DFT results

| crystal | case | method | remark | Sc 2p core-level shift relative to the same site in the perfect crystal [eV] | Sc 2p core-level binding energy shift relative to the average over Sc sites in the perfect crystal [eV] | Sc 2p BE shift due to initial-state effects, relative to the same lattice site in the pristine bulk [eV] | screening contribution to the Sc 2p binding-energy shift with respect to the corresponding site in the pristine crystal [eV] |
|---|---|---|---|---|---|---|---|
| C-type scandia | interstitial H neighboring Zr substituting for Sc, charge 0, on the Sc site with 6 O at 2.08 to 2.16 Å, atom: Sc with 6 O at 2.07 to 2.22 Å and 1 H at 2.11 Å, 2.1 Å from the defect | r²SCAN ΔSCF | such values missed their lab check, which had only other elements | -0.06 | -0.09 | 0.11 | -0.17 |